crystal, space group, system, measured, functional, remark, specific surface energy [J/m^2]
NiBi4, P4/nbm, "(100) surface, 13.0 Å film", -, DFT (PBEsol), -, 0.5
Cr2GaN, R3m, "(11-20) surface, 8.5 Å film", -, PET-OMat-S (machine-learned potential), -, 1.7
W5Mo3, P4/mmm, "(110) surface, 6.7 Å film", -, DFT (r2SCAN), -, 3.4
Zr2Co2Cu, P4/mbm, "(100) surface, 13.2 Å film", -, hybrid DFT (HSE06), doubtful: it includes the strain energy of another functional's geometry, 2.0
Ag4 Pd5 Pt1 (110) surface, P4/mmm, 7.9 Å slab, -, HSE12s, doubtful: it includes the strain energy of another functional's geometry, 1.2
Y2Fe3Al, P63/mmc, "(10-10) surface, 8.9 Å film", -, DFT (PBEsol), -, 1.6
As1 La2 Sb1 (11-20) surface, P63/mmc, 6.6 Å slab, -, DFT (r2SCAN), -, 1.0
Ag2 Se3 Sn1 (010) surface, Cmc21, 11.0 Å slab, -, PET-OMat-S (machine-learned potential), -, 0.2
Br1 Cl5 Cs2 Ge1 (100) surface, I4mm, 3.7 Å slab, -, DFT (PBEsol), -, 0.1
C1 Ca1 O3 (001) surface, P-1, 18.7 Å slab, "C1 Ca1 O3 (R-3c): surface energy = 0.23 J/m² (single crystal, 298 K)", MACE-MPA-0 (machine-learned potential), -, 0.4
Ca2Rh6B, Fm-3m, "(111) surface, 18.7 Å film", -, hybrid DFT (HSE06), doubtful: it includes the strain energy of another functional's geometry, 1.6
Mo3Al2C, P4132, "(001) surface, 5.1 Å film", -, DFT (PBEsol), -, 2.8
N2 V1 Zr2 (110) surface, C2/m, 4.1 Å slab, -, DFT (PBEsol), -, 2.7
Co2 Ga5 La1 (100) surface, Immm, 6.0 Å slab, -, r2SCAN+rVV10, -, 1.6
BiSb3Te6, P21/m, "(010) surface, 6.4 Å film", -, DFT (PBEsol), -, 0.4
Al1 Ga3 P2 Sb2 (11-20) surface, R3m, 10.2 Å slab, -, SevenNet-0 (machine-learned potential), -, 0.4
Ga2 La1 Pd1 Si1 (100) surface, Imm2, 12.5 Å slab, -, DFT (PBEsol), -, 1.3
Pd1 Zn3 (100) surface, I4/mmm, 5.5 Å slab, -, hybrid DFT (HSE06), doubtful: it includes the strain energy of another functional's geometry, 1.3
PtS2, Fd-3m, "(001) surface, 7.5 Å film", -, DFT (r2SCAN), -, 0.9
Ru4 Ta5 W1 (101) surface, P4/mmm, 9.4 Å slab, -, BLYP, doubtful: it includes the strain energy of another functional's geometry, 2.2
V4Pt5Au, P4/mmm, "(110) surface, 5.7 Å film", -, r2SCAN+SOC, doubtful: it includes the strain energy of another functional's geometry, 2.5
Ag6Al, R-3, "(0001) surface, 11.6 Å film", -, hybrid DFT (HSE06), doubtful: it includes the strain energy of another functional's geometry, 0.9
Sc3AlN4, Pmmn, "(001) surface, 12.3 Å film", -, DFT (PBEsol), -, 2.8
Ge1 Ti2 (101) surface, I4/mcm, 3.9 Å slab, -, hybrid DFT (HSE06), doubtful: it includes the strain energy of another functional's geometry, 2.0